Calculated properties

Pt(MeCp)Me3 adsorbed on fluorinated α-Al2O3(0001), with 15.3 bridging F per nm², molecular adsorption, coverage 0.73 nm⁻²
functional: HSE06-D3//r2SCAN+rVV10
remark: not checked against measurements
adsorption energy (negative if bound): -0.62 eV

WF$_{6}$ adsorbed at the bare (110) facet of InP, molecular adsorption, coverage 0.68 nm⁻²
functional: RPBE-D3//r2SCAN+rVV10
remark: the same calculation in r2SCAN+rVV10 missed its lab check
adsorption energy (negative if bound): -0.44 eV

PhEt adsorbed on Mo(110) precovered with 8.0 O per nm², 1.12 nm² cell, PhEt: ethylbenzene
functional: rev-vdW-DF2
remark: this method missed its lab check on clean surfaces; the layer rearranges into a higher form than its reference, and a lower one may exist
adsorption energy (negative if bound): -2.13 eV
change in adsorption energy from the clean surface (positive if weaker): 0.52 eV

Ru(acac)2(CO)2 adsorbed on Ru(0001) precovered with 13.2 Al per nm², 1.59 nm² cell, acac: acetylacetonate
functional: RPBE//rev-vdW-DF2
remark: the same calculation in rev-vdW-DF2 missed its lab check on clean surfaces; the surface itself rearranges; the search may have missed a lower arrangement of the layer
adsorption energy (negative if bound): 0.01 eV
change in adsorption energy from the clean surface (positive if weaker): -0.51 eV

ZrCl$_{4}$ on H-terminated 4H-SiC(0001), all top-layer Si dangling bonds capped by H, molecular adsorption, coverage 1.02 nm⁻²
functional: rev-vdW-DF2//r2SCAN+rVV10
remark: not checked against measurements
adsorption energy (negative if bound): -0.31 eV

SiMe3Cl adsorbed on hydroxylated wurtzite ZnO(10-10), with 3.0 terminal OH, 3.0 bridging OH and 3.0 H2O per nm², coverage 0.75 per nm², intact
functional: rev-vdW-DF2//r2SCAN+rVV10
remark: not checked against measurements; at best metastable, as a reacted form is lower in r2SCAN+rVV10
adsorption energy (negative if bound): -0.43 eV

Ta(N(CH3)2)5 adsorbed on N-terminated ε-TaN(10-11)
functional: rev-vdW-DF2
remark: this method missed its lab check; some starts fell apart, so it may be short-lived
adsorption energy (negative if bound): -2.66 eV
formation energy (against Ta(s), CH4(g), NH3(g) and H2(g)): 5.86 eV

CF$_{3}$COOH adsorbate on a hydroxylated TiO$_{2}$(001) anatase surface with a terminal OH coverage of 4.7 per nm², molecular adsorption, coverage 0.78 nm⁻²
functional: HSE06-D3//r2SCAN+rVV10
remark: not checked against measurements; the real surface's reconstruction is left out
adsorption energy (negative if bound): -0.92 eV

SbH3 adsorbed on α-cristobalite SiO2(101) with 4.9 single silanols per nm², coverage 0.61 per nm², intact
functional: ωB97M-V//r2SCAN+rVV10
remark: the same calculation in r2SCAN+rVV10 missed its lab check
adsorption energy (negative if bound): -0.29 eV

CO$_{2}$/monolayer MoS$_{2}$, freestanding, molecular adsorption, coverage 0.72 nm⁻²
functional: rev-vdW-DF2//r2SCAN+rVV10
remark: not checked against measurements
adsorption energy (negative if bound): -0.15 eV

SiH4 adsorbed on Si-terminated C49-TiSi2(021) (axes a < c < b)
functional: r2SCAN+rVV10//rev-vdW-DF2
remark: the same calculation in rev-vdW-DF2 missed its lab check
adsorption energy (negative if bound): -0.21 eV

AlMe3 adsorbed on zinc-blende ZnS(110), with one H2S for each top Zn, a third of them split into SH and H, coverage 0.82 per nm², intact
functional: RPBE-D3//r2SCAN+rVV10
remark: not checked against measurements; counts from the monomer, though the vapour can be largely dimers
adsorption energy (negative if bound): -0.84 eV

HfCp(NMe2)3 adsorbed on bare NiAl(110), molecular adsorption, coverage 1.08 nm⁻²
functional: r2SCAN+rVV10
remark: this method missed its lab check
adsorption energy (negative if bound): -1.23 eV

1,3-dimethylimidazol-2-ylidene adsorbed on amorphous Si3N4 with 4.3 NH2 and 4.3 NH per nm², molecular adsorption, coverage 0.86 nm⁻²
functional: HSE06-D3//r2SCAN+rVV10
remark: not checked against measurements; one small patch, and a learned potential made the glass; the surface is metastable, as it has a lower form
adsorption energy (negative if bound): -0.97 eV

tmeda adsorbed on Si-terminated NiSi2(111), tmeda: tetramethylethylenediamine
functional: RPBE//rev-vdW-DF2
remark: the same calculation in rev-vdW-DF2 missed its lab check
adsorption energy (negative if bound): 0.17 eV
formation energy (against CH4(g), NH3(g) and H2(g)): 7.33 eV

H2Se adsorbed on bare Ge(100), with buckled dimers (p(2×2)), coverage 0.78 per nm², intact
functional: rev-vdW-DF2//r2SCAN+rVV10
remark: the same calculation in r2SCAN+rVV10 missed its lab check; at best metastable, as a reacted form is lower in r2SCAN+rVV10
adsorption energy (negative if bound): -0.74 eV

SiHMe3 adsorbed on amorphous HfO2 with 6.7 OH per nm², molecular adsorption, coverage 0.84 nm⁻²
functional: rev-vdW-DF2//r2SCAN+rVV10
remark: not checked against measurements; one small patch, and a learned potential made the glass
adsorption energy (negative if bound): -0.61 eV

octafluorocyclobutane adsorbed on Si(100)-(2×1), with one F on each dimer atom, molecular adsorption, coverage 0.85 nm⁻²
functional: rev-vdW-DF2//r2SCAN+rVV10
remark: not checked against measurements
adsorption energy (negative if bound): -0.26 eV

CH$_{3}$ on the (111) surface of rhodium precovered with 4.0 CHC species per nm², slab area 1.01 × 10⁻¹⁴ cm² per cell
functional: r2SCAN+rVV10//rev-vdW-DF2
remark: the same calculation in rev-vdW-DF2 missed its lab check on clean surfaces; the surface itself rearranges; the layer rearranges into a lower form than its reference; the slab's lower magnetic state isn't used
adsorption energy (negative if bound): -1.91 eV
change in adsorption energy from the clean surface (positive if weaker): 0.23 eV

trisilylamine adsorbed on bare Cu2O(111), molecular adsorption, coverage 0.81 nm⁻²
functional: HSE06-D3//r2SCAN+rVV10
remark: not checked against measurements; partly dissociated, with a bond stretched by over 18%; the surface is metastable, as it has a lower form; at best metastable, as a reacted form is lower in r2SCAN+rVV10
adsorption energy (negative if bound): -2.16 eV

InCl3 adsorbed on bare β-Ga2O3(010), coverage 0.73 per nm², intact
functional: RPBE-D3//r2SCAN+rVV10
remark: not checked against measurements; partly dissociated, with a bond stretched by over 18%; counts from the monomer, though the vapour can be largely dimers; the surface is metastable, as it has a lower form; a bond of the surface opens
adsorption energy (negative if bound): -2.93 eV

EtSH adsorbed on bare hexagonal La2O3(0001), molecular adsorption, coverage 0.83 nm⁻²
functional: rev-vdW-DF2//r2SCAN+rVV10
remark: not checked against measurements; at best metastable, as a reacted form is lower in r2SCAN+rVV10
adsorption energy (negative if bound): -0.52 eV

NH$_{2}$/Pt(111), clean surface, molecular adsorption, coverage 0.94 nm⁻²
functional: rev-vdW-DF2
remark: the same calculation in r2SCAN+rVV10 missed its lab check
adsorption energy (negative if bound): -2.73 eV

HfCp2Me2 adsorbed on bare monoclinic WO3(001), molecular adsorption, coverage 0.92 nm⁻²
functional: r2SCAN+rVV10
remark: not checked against measurements; at best metastable, as a reacted form is lower in r2SCAN+rVV10
adsorption energy (negative if bound): -1.13 eV